harmonic transition-state theory on optB88-vdW//rev-vdW-DF2 gives the reaction SiClN(C(CH3)(NCH3))(CH3)* → SiN(C(CH3)(NCH3))(CH3)* + Cl* on Si-terminated MnP-type RhSi(011) (axes b < a < c) (remark: the same calculation in rev-vdW-DF2 missed its lab check on barriers; the saddle has no imaginary mode on a rigid slab) a log10 of the forward rate constant in s⁻¹ (200 °C) of 9.2, a log10 of the forward rate constant in s⁻¹ (300 °C) of 9.7, a log10 of the forward rate constant in s⁻¹ (400 °C) of 10.1 and a log10 of the backward rate constant in s⁻¹ (300 °C, per site at unit coverages) of 8.8.
ωB97M-V//ωB97X-D3(BJ) gives the gas-phase dissociation InCl(NEtMe)⁺ (rearranged) → In(NEtMe) + Cl⁺ (remark: not checked against measurements; the ion is at best metastable) a dissociation energy at 0 K of 8.44 eV.
hybrid DFT (HSE06) gives Si-site Co in 4H-SiC (4H polytype, charge 0, spin 1/2, on the hexagonal site of Si, about Cs symmetry, nucleus: Si with 4 C at 1.88 to 1.90 Å, 3.06 Å from the atom with the most spin, mean of 4 alike) (remark: may be spin-contaminated) a net spin on the atom (in its Voronoi cell) of 0.000 electrons, a net s spin on the atom (in its PAW sphere) of 0.001 electrons and a net d spin on the atom (in its PAW sphere) of -0.003 electrons.
LAK on r2SCAN geometries gives an In atom (bonded to 5 O at 2.00 to 2.25 Å) in InGaZnO$_4$ in a low-density amorphous state at 4.75 g/cm³ (pristine structure from quench run 5) (remark: such values missed their lab check, which had only other elements; a learned potential made the glass; the sign means little, as η is near 1) a quadrupole coupling C_Q of ¹¹⁵In of -208 MHz.
optB88-vdW//r2SCAN+rVV10 gives the reaction MoO2Cl2 → MoO2Cl* + Cl* at a full inhibitor layer of butanal (bound by butanal → C4H7O* + ½ H2; 5.6 per nm²) on bare TiN(100) (1.78 nm² cell) (remark: not checked against measurements) a reaction energy (from the separated reactants to the adsorbed products) of -0.94 eV.
LAK on r2SCAN geometries predicts that heavily Ga-doped 4H-SiC (P6_3mc) with 2.08% substitution on the C sublattice (1.0×10²¹ cm⁻³) (neutral dopant in a periodic supercell, hexagonal site with 4 Si neighbors, undoped r2SCAN lattice parameters, 3m site symmetry, without SOC) (remark: not checked against measurements; another form is close in energy, and other methods may prefer it) has a shift of the conduction band edge on doping (aligned at the host's cores) of -0.008 eV, a spectral weight kept by the conduction band edge of 97 %, a share of the conduction band edge on Ga of 2.4 % and a spin splitting of the conduction band edge (minority minus majority) of 0.010 eV.
hybrid DFT (HSE06) gives Si-site Cr in zinc-blende Si$_{0.5}$Ge$_{0.5}$ [F$\bar{4}$3m] (ordered compound, not a random alloy, M$_{tot}$(q = 0) = 2 μB, M$_{tot}$(q = -1) = 3 μB) (remark: may be a broken-symmetry spin state) a mass-weighted displacement ΔQ between the charge states (0/-1) of 2.91 amu^½ Å and a largest displacement of an atom between the charge states (0/-1) of 0.17 Å.
rev-vdW-DF2//r2SCAN+rVV10 gives the reaction MoO2Cl2 → MoO2Cl2* (between the inhibitors) at a full inhibitor layer of pyridine (bound by pyridine → C5H4N* + ½ H2; 4.7 per nm²) on bare (110) face of tungsten (surface cell area 1.48 nm²) (remark: not checked against measurements; the inhibitors move aside, over an unknown barrier; the top may be a constrained point on the way into the layer) a transition-state energy (relative to the separated reactants) of -0.26 eV.
DFT (r2SCAN) gives a Zn atom (bonded to 4 O at 1.91 to 2.10 Å) in amorphous In-Zn oxide (In:Zn = 1:1) (defect-free, quenched sample 2) (remark: such values missed their lab check; a learned potential made the glass) a quadrupole coupling C_Q of ⁶⁷Zn of -21.6 MHz and a field-gradient asymmetry η of 0.87.
harmonic transition-state theory on rev-vdW-DF2 predicts that the reaction Ru(C2H5)Cp(CO)* → Ru(C2H5)(CO)* + (Cp)* on Ru(10-11) (remark: this method missed its lab check on barriers; the barrier may be far too high, as the path may not begin at the reactant's lowest pose; the path may not begin at the reactant's pose) has a log10 of the backward rate constant in s⁻¹ (300 °C, per site at unit coverages) of 0.8.
ωB97M-V/SMD//B3LYP-D4 with no outer waters gives aqueous-phase [Zn(C$_2$H$_4$NO$_2$)(H$_2$O)$_4$]+ (octahedral, singlet, ligand bound by 1 O on N and 1 carbonyl O, protonated at amide N; ligand, in any protonation state: acetohydroxamate) a Wiberg bond order from Zn to the ligand's O on N of 0.16, a Wiberg bond order from Zn to the ligand's carbonyl O of 0.13, a lowest Wiberg bond order from Zn to water of 0.09 and a highest Wiberg bond order from Zn to water of 0.11.
ωB97M-V//ωB97X-D3(BJ) predicts that the gas-phase ion-pair formation e⁻ + Co(allyl)(CO)3 → Co(allyl)(CO)2⁻ + CO⁺ + e⁻ (remark: not checked against measurements; the double hybrid and the other functionals disagree) has a thermochemical threshold energy at 0 K of 14.29 eV.
ωB97M-V//ωB97X-D3(BJ) gives gaseous AlH2(NH2) (name: amidodihydridoaluminium) a vertical ionization energy of 10.13 eV.
DFT (r2SCAN) gives a single Ru impurity in OSG (SiCOH) with a CH3/Si ratio of 1 (net charge +1, mean of per-cell minimum-energy sites) (remark: this method missed its lab check; the glass is a bond-switching model) a distance from Ru to its nearest atom of 1.83 Å.
a mean-field microkinetic model on r2SCAN+rVV10//rev-vdW-DF2 (worse than guessing on published processes) predicts that thermal atomic layer deposition of rhodium on Rh(111) from rhodium acetylacetonate (Rh(acac)3) and H$_2$ (doses: 10 Pa for 2 s then 100 Pa for 10 s, with 5 s purges, acac: acetylacetonate) (remark: this model missed its lab check; the model has no sink for the precursor's carbon, so any that stays limits growth; no sign that the precursor is stable; the slab's lower magnetic state isn't used) has a highest temperature of the ALD window (scanned from 50 to 400 °C) of 400 °C.
dielectric-dependent range-separated hybrid r2SCAN predicts that Co on Mo's site beside a vacancy of S in free-standing monolayer 2H-MoS2 (remark: a charge is only barely stable) has a most stable charge with Fermi level in mid gap of 0.00 e, a highest stable charge of 1 e and a lowest stable charge of -2 e.
r2SCAN+rVV10 gives MoCl5 adsorbed on Mo(110), with half a layer of O in threefold hollows (2×1) (coverage 0.89 per nm², intact) (remark: partly dissociated, with a bond stretched by over 18%; at best metastable, as a reacted form is lower in r2SCAN+rVV10) a shortest bond from adsorbate Cl to surface Mo of 2.53 Å and a largest change in Mo-Cl bond length on adsorption of 0.428 Å.
hybrid DFT (HSE06) predicts that an interstitial N atom in GeAsSe [Pnna] (remark: a lower state may be missing; this method missed its lab check on levels) has an emission width at 300 K (hole capture at charge -1) of 0.29 eV.
r2SCAN+rVV10 predicts that Sb on Mo's site in 2H-MoTe2 [P63/mmc] (remark: this charge state isn't settled) has a distance from the Sb atom to its nearest neighbour, Te (charge -1) of 2.83 Å and a displacement of the Sb atom from the lattice site (charge -1) of 0.51 Å.
harmonic transition-state theory on optB88-vdW//rev-vdW-DF2 gives Br atom transfer from adsorbed SiBrCl to the Si-terminated NbSi$_2$(10$\bar{1}$2) surface, leaving SiCl* (remark: the same calculation in rev-vdW-DF2 missed its lab check on barriers; the saddle has no imaginary mode on a rigid slab; the surface itself rearranges) a log10 of the forward rate constant in s⁻¹ (200 °C) of 11.3, a log10 of the forward rate constant in s⁻¹ (300 °C) of 11.4, a log10 of the forward rate constant in s⁻¹ (400 °C) of 11.6 and a log10 of the backward rate constant in s⁻¹ (300 °C, per site at unit coverages) of 3.9.
B2GP-PLYP-D3(BJ)//ωB97X-D3(BJ) predicts that the gas-phase dissociative ionization e⁻ + MoCl4(OiPr) → MoCl4 + OiPr⁺ (rearranged) + 2 e⁻ (remark: not checked against measurements) has a thermochemical threshold energy at 0 K of 8.32 eV.
BEEF-vdW on rev-vdW-DF2 geometries predicts that an ordered monolayer of the sulfonic acid C6H6O3S (R-SO3H → RSO3* + H*, R = phenyl, H* on a surface anion) on bare α-Al2O3(0001) (3.41 molecules per nm², 2 per cell) (remark: not checked against measurements) has a reaction energy per molecule (from the uncoated surface and the gas, negative if favourable) of -2.85 eV.
rev-vdW-DF2//r2SCAN+rVV10 gives the reaction [C5H9O2]* + Ru(tmm)(CO)3 → [C5H9O2]Ru(tmm)(CO)2* + CO (Ru(tmm)(CO)3 = tricarbonyl(trimethylenemethane)ruthenium) at a full inhibitor layer of pivalic acid (bound by tBuCOOH → C5H9O2* + ½ H2; 3.4 per nm²) on bare (111) face of copper (surface cell area 1.48 nm²) (remark: not checked against measurements) a reaction energy (from the separated reactants to the adsorbed products) of 1.36 eV and a reaction energy (from the separated reactants to the separated products) of 2.24 eV.
DFT (r2SCAN) gives the H-S pair, with H interstitial and S substituting off-center for Al, in Al [Fm$\bar{3}$m] (supercell size: 108 sites) a H-S distance (in the most stable configuration found) of 2.52 Å.